Simulation summary

| crystal | symmetry | theory | atomic volume [A^3/atom] |
|---|---|---|---|
| AsGa3N4 | P3m1, no. 156 | DFT-PBEsol | 12.4 |